Simulation summary

## SrRu2GeP (#107)
PET-OMat-S (machine-learned potential) results
bulk modulus K: 74 GPa

## Zr2TaNbO8F2 (#3)
r2SCAN meta-GGA results
atomic volume: 13.3 Å^3/atom

## Al3GaP2Sb2 (#6)
DFT (PBEsol) results
enthalpy of formation: -0.28 eV atom⁻¹

## CaZnGa6 (#123)
DFT (PBEsol) results
mean density of states in a window of roughly ±0.2 eV centred on EF: 0.329 states/eV per atom